gaseous Ga(CF3), name: (trifluoromethyl)gallium; r2SCAN-D4//ωB97X-D3(BJ) (remark: not checked against measurements); adiabatic ionisation energy 8.36 eV; vertical electron affinity 0.69 eV; EA_ad 0.78 eV; vertical detachment energy (VDE) of the anion 0.83 eV